Compound, Case, Functional, Remark, Result
"dangling bond on a silicon atom with two Si and one O nearest neighbors, in the vicinity of the interface of the Si(001)/SiO2/Hf0.5Zr0.5O2 stack", "0.6 Å into the Si from interface 1, the upper (001) face of Si against SiO2, total charge 0, reaction: Si• + H2 → Si-H + H", HISS, "one path at one site in one model; the released atom ends up bonded, not free; the same calculation in HSE06 missed its lab check", "energy change from the isolated neutral dangling bond and gaseous H2 to the initial state 0.11 eV; relative energy of the transition state (zero: separated neutral dangling bond and H2 gas molecule) 1.13 eV; ΔEFS vs. DB⁰ + H2(g) 0.27 eV; ΔE(∞), reactants and products each at infinite separation 0.93 eV"
Ge DB backed by three O atoms near the Ge(001)/GeO2 interface, "3.7 Å into the amorphous GeO2 from interface 2, total charge 0, reaction: Ge• + H2 → Ge-H + H", LC-ωPBE, one path at one site in one model; not checked against measurements, "energy change from the isolated neutral dangling bond and gaseous H2 to the initial state 0.00 eV; relative energy of the transition state (zero: separated neutral dangling bond and H2 gas molecule) 1.12 eV; ΔEFS vs. DB⁰ + H2(g) 0.86 eV; ΔE(∞), reactants and products each at infinite separation 0.84 eV"
Ga DB backed by three N atoms near the Al0.25Ga0.75N(0001)/Al2O3 interface, "0.9 Å into the Al0.25Ga0.75N from interface 1, the Ga face, (0001), of Al0.25Ga0.75N against Al2O3, total charge 0, reaction: Ga• + H2 → Ga-H + H", HSE06 hybrid DFT, one path at one site in one model; not checked against measurements, "energy change from the isolated neutral dangling bond and gaseous H2 to the initial state 0.91 eV; relative energy of the transition state (zero: separated neutral dangling bond and H2 gas molecule) 1.58 eV; ΔE(∞), reactants and products each at infinite separation 1.30 eV"
dangling bond of Si3≡C• type near the SiO2 interface with both polar faces of 4H-SiC (model 3), "0.8 Å into the 4H-SiC from interface 2, the C face, (000-1), of 4H-SiC against SiO2, total charge 0, reaction: C• + H2 → C-H + H", RPBE, one path at one site in one model; the same calculation in HSE06 missed its lab check, "energy change from the isolated neutral dangling bond and gaseous H2 to the initial state 0.53 eV; relative energy of the transition state (zero: separated neutral dangling bond and H2 gas molecule) 1.15 eV; ΔEFS vs. DB⁰ + H2(g) 0.76 eV; ΔE(∞), reactants and products each at infinite separation 0.46 eV"
SiO2 on (001) silicon (model 4), "Si dangling bond (backed by three Si, a centre of the Pb family) near the interface, 1.3 Å into the Si from interface 1, total charge 0, reaction: Si• + H2 → Si-H + H", HISS, "one path at one site in one model; the released atom ends up bonded, not free; the same calculation in HSE06 missed its lab check", "energy change from the isolated neutral dangling bond and gaseous H2 to the initial state 0.41 eV; relative energy of the transition state (zero: separated neutral dangling bond and H2 gas molecule) 1.16 eV; ΔEFS vs. DB⁰ + H2(g) 0.65 eV; ΔE(∞), reactants and products each at infinite separation 1.04 eV"
•N≡Ga3 center near the SiO2 interface with polar Al0.25Ga0.75N surfaces, "1.0 Å into the Al0.25Ga0.75N from interface 2, the N face, (000-1), of Al0.25Ga0.75N against SiO2, total charge 0, reaction: N• + H2 → N-H + H", HSE06 hybrid DFT, one path at one site in one model; not checked against measurements, "energy change from the isolated neutral dangling bond and gaseous H2 to the initial state 0.79 eV; relative energy of the transition state (zero: separated neutral dangling bond and H2 gas molecule) 1.18 eV; ΔEFS vs. DB⁰ + H2(g) 0.20 eV; ΔE(∞), reactants and products each at infinite separation -0.11 eV"
"•Si≡(Ge,O,Si) dangling bond near the interface of the HfO2/SiO2/Si0.5Ge0.5(001) stack with the Si0.5Ge0.5 strained to Si", "0.7 Å into the Si0.5Ge0.5 from interface 1, the upper (001) face of Si0.5Ge0.5 against SiO2, total charge 0, reaction: Si• + H2 → Si-H + H", r²SCAN+rVV10, "one path at one site in one model; the released atom ends up bonded, not free; the same calculation in HSE06 missed its lab check", "energy change from the isolated neutral dangling bond and gaseous H2 to the initial state -0.02 eV; relative energy of the transition state (zero: separated neutral dangling bond and H2 gas molecule) 0.83 eV; ΔE(∞), reactants and products each at infinite separation 1.09 eV"
Ga DB backed by three N atoms near the GaN(1-100)/SiO2 interface, "0.7 Å into the GaN from interface 2, total charge 0, reaction: Ga• + H2 → Ga-H + H", r²SCAN+rVV10, one path at one site in one model; not checked against measurements, "energy change from the isolated neutral dangling bond and gaseous H2 to the initial state -0.02 eV; ΔE(∞), reactants and products each at infinite separation 1.31 eV"
"germanium dangling bond with two Si back-bonds and one Ge back-bond near the SiO2/Si0.25Ge0.75(001) interface, Si0.25Ge0.75 relaxed", "1.4 Å into the Si0.25Ge0.75 from interface 1, total charge 0, reaction: Ge• + H2 → Ge-H + H", LC-ωPBE, "one path at one site in one model; the released atom ends up bonded, not free; the same calculation in HSE06 missed its lab check", "energy change from the isolated neutral dangling bond and gaseous H2 to the initial state 0.19 eV; relative energy of the transition state (zero: separated neutral dangling bond and H2 gas molecule) 1.48 eV; ΔE(∞), reactants and products each at infinite separation 1.27 eV"
an N dangling bond (backed by three Ga) near the interface of Si3N4 on the polar faces of GaN, "0.9 Å into the GaN from interface 2, the N face, (000-1), of GaN against Si3N4, total charge 0, reaction: N• + H2 → N-H + H", r2SCAN meta-GGA, "one path at one site in one model; the released atom ends up bonded, not free; the start is hardly a minimum; not checked against measurements", energy change from the isolated neutral dangling bond and gaseous H2 to the initial state 0.78 eV
(Ga2Al)≡N• dangling bond near the Si3N4/polar Al0.25Ga0.75N interfaces, "0.8 Å into the Al0.25Ga0.75N from interface 2, the N face, (000-1), of Al0.25Ga0.75N against Si3N4, total charge 0, reaction: N• + H2 → N-H + H", r²SCAN+rVV10, "one path at one site in one model; the released atom ends up bonded, not free; not checked against measurements", "energy change from the isolated neutral dangling bond and gaseous H2 to the initial state 0.00 eV; ΔEFS vs. DB⁰ + H2(g) -0.53 eV; ΔE(∞), reactants and products each at infinite separation -0.19 eV"
a Ge dangling bond (backed by two Si and one Ge) near the interface of SiO2 on relaxed Si0.5Ge0.5(001), "0.5 Å into the Si0.5Ge0.5 from interface 2, total charge 0, reaction: Ge• + H2 → Ge-H + H", LC-ωPBE, "one path at one site in one model; the released atom ends up bonded, not free; the reactants have a lower arrangement; the same calculation in HSE06 missed its lab check", energy change from the isolated neutral dangling bond and gaseous H2 to the initial state 0.79 eV
a Si dangling bond (backed by two Si and one O) near the interface of HfSiO4 on Si(001), "0.6 Å into the Si from interface 2, the lower (001) face of Si against HfSiO4, total charge 0, reaction: Si• + H2 → Si-H + H", RPBE, "one path at one site in one model; the released atom ends up bonded, not free; the same calculation in HSE06 missed its lab check", "energy change from the isolated neutral dangling bond and gaseous H2 to the initial state 0.42 eV; relative energy of the transition state (zero: separated neutral dangling bond and H2 gas molecule) 1.11 eV; ΔEFS vs. DB⁰ + H2(g) 0.29 eV; ΔE(∞), reactants and products each at infinite separation 1.34 eV"
"threefold-coordinated Si atom (two Si neighbors, one Ge neighbor, one dangling bond) near the interface of nitrided SiO2 on Si0.75Ge0.25(110) strained to the in-plane lattice constant of Si", "0.9 Å into the Si0.75Ge0.25 from interface 2, total charge 0, reaction: Si• + H2 → Si-H + H", LC-ωPBE, "one path at one site in one model; the released atom ends up bonded, not free; the same calculation in HSE06 missed its lab check", "energy change from the isolated neutral dangling bond and gaseous H2 to the initial state 0.02 eV; relative energy of the transition state (zero: separated neutral dangling bond and H2 gas molecule) 1.32 eV; ΔEFS vs. DB⁰ + H2(g) 0.22 eV; ΔE(∞), reactants and products each at infinite separation 0.96 eV"
a Si dangling bond (backed by three Si) near the interface of Al2O3 on Si(001), "0.9 Å into the Si from interface 1, the upper (001) face of Si against Al2O3, total charge 0, reaction: Si• + H2 → Si-H + H", RPBE, "one path at one site in one model; the bonds that change differ from those named; the released atom ends up bonded, not free; the same calculation in HSE06 missed its lab check", "energy change from the isolated neutral dangling bond and gaseous H2 to the initial state 0.68 eV; relative energy of the transition state (zero: separated neutral dangling bond and H2 gas molecule) 1.60 eV; ΔEFS vs. DB⁰ + H2(g) 0.28 eV; ΔE(∞), reactants and products each at infinite separation 1.69 eV"
"dangling bond on an N atom bonded to three Ga, near the Al2SiO5–GaN(0001) interface", "1.1 Å into the GaN from interface 2, the N face, (000-1), of GaN against Al2SiO5, total charge 0, reaction: N• + H2 → N-H + H", HSE06 hybrid DFT, "one path at one site in one model; the start was held apart, and is no minimum; the released atom ends up bonded, not free; not checked against measurements", energy change from the isolated neutral dangling bond and gaseous H2 to the initial state 0.75 eV
Ga DB backed by three N atoms near the GaN(0001)/HfO2 interface, "0.7 Å into the GaN from interface 1, the Ga face, (0001), of GaN against HfO2, total charge 0, reaction: Ga• + H2 → Ga-H + H", r2SCAN meta-GGA, "one path at one site in one model; the released atom ends up bonded, not free; not checked against measurements", "energy change from the isolated neutral dangling bond and gaseous H2 to the initial state 0.23 eV; ΔE(∞), reactants and products each at infinite separation 1.13 eV"
"•Si≡(Ge,O,Si) dangling bond near the interface of the HfO2/SiO2/Si0.75Ge0.25(001) stack with the Si0.75Ge0.25 strained to Si", "0.6 Å into the Si0.75Ge0.25 from interface 1, the upper (001) face of Si0.75Ge0.25 against SiO2, total charge 0, reaction: Si• + H2 → Si-H + H", r²SCAN+rVV10, "one path at one site in one model; the released atom ends up bonded, not free; the same calculation in HSE06 missed its lab check", "energy change from the isolated neutral dangling bond and gaseous H2 to the initial state -0.01 eV; relative energy of the transition state (zero: separated neutral dangling bond and H2 gas molecule) 0.79 eV; ΔE(∞), reactants and products each at infinite separation 1.10 eV"
"unsaturated bond on a Si atom bonded to three other Si atoms, close to the interface of Si2N2O on Si(001)", "1.0 Å into the Si from interface 2, total charge 0, reaction: Si• + H2 → Si-H + H", LC-ωPBE, "one path at one site in one model; the released atom ends up bonded, not free; an end point may not be fully relaxed; the same calculation in HSE06 missed its lab check", "energy change from the isolated neutral dangling bond and gaseous H2 to the initial state 0.62 eV; relative energy of the transition state (zero: separated neutral dangling bond and H2 gas molecule) 1.44 eV; ΔE(∞), reactants and products each at infinite separation 1.09 eV"
silicon dangling bond back-bonded to three carbon atoms near the interface of Al2O3 with the (0001) face of 4H-SiC, "0.9 Å into the 4H-SiC from interface 1, the Si face, (0001), of 4H-SiC against Al2O3, total charge 0, reaction: Si• + H2 → Si-H + H", r2SCAN meta-GGA, one path at one site in one model; the H2 is bound to the site; the same calculation in HSE06 missed its lab check, "energy change from the isolated neutral dangling bond and gaseous H2 to the initial state 0.86 eV; ΔE(∞), reactants and products each at infinite separation 0.90 eV"
As dangling bond (backed by two Ga and one As) near the interface of Al2O3 on As-terminated GaAs(001), "1.2 Å into the GaAs from interface 1, the upper As-terminated (001) face of GaAs against Al2O3, total charge 0, reaction: As• + H2 → As-H + H", HSE06 hybrid DFT, "one path at one site in one model; the dangling bond's spin starts on another atom; the released atom ends up bonded, not free; not checked against measurements", "energy change from the isolated neutral dangling bond and gaseous H2 to the initial state -0.13 eV; ΔEFS vs. DB⁰ + H2(g) 0.02 eV; ΔE(∞), reactants and products each at infinite separation 1.67 eV"
As dangling bond with mixed Al/Ga/In back bonds (one of each) near the As-terminated In0.5Ga0.5As(001)/Al2O3 interface, "1.1 Å into the In0.5Ga0.5As from interface 1, the upper As-terminated (001) face of In0.5Ga0.5As against Al2O3, total charge 0, reaction: As• + H2 → As-H + H", r²SCAN+rVV10, "one path at one site in one model; the released atom ends up bonded, not free; not checked against measurements", "energy change from the isolated neutral dangling bond and gaseous H2 to the initial state 0.22 eV; relative energy of the transition state (zero: separated neutral dangling bond and H2 gas molecule) 0.90 eV; ΔEFS vs. DB⁰ + H2(g) -0.09 eV; ΔE(∞), reactants and products each at infinite separation 1.79 eV"
"unsaturated bond on a Si atom bonded to three other Si atoms, close to the interface of HfO2 on Si(001)", "0.7 Å into the Si from interface 2, the lower (001) face of Si against HfO2, total charge 0, reaction: Si• + H2 → Si-H + H", r²SCAN+rVV10, "one path at one site in one model; the released atom ends up bonded, not free; the same calculation in HSE06 missed its lab check", "energy change from the isolated neutral dangling bond and gaseous H2 to the initial state -0.12 eV; relative energy of the transition state (zero: separated neutral dangling bond and H2 gas molecule) 0.79 eV; ΔEFS vs. DB⁰ + H2(g) -0.16 eV; ΔE(∞), reactants and products each at infinite separation 1.20 eV"
C dangling bond (backed by three C) near the interface of SiO2 on diamond(111), "0.7 Å into the diamond from interface 1, total charge 0, reaction: C• + H2 → C-H + H", HSE06 hybrid DFT, one path at one site in one model; not checked against measurements, "energy change from the isolated neutral dangling bond and gaseous H2 to the initial state 0.08 eV; relative energy of the transition state (zero: separated neutral dangling bond and H2 gas molecule) 0.67 eV; ΔEFS vs. DB⁰ + H2(g) 0.10 eV; ΔE(∞), reactants and products each at infinite separation 0.04 eV"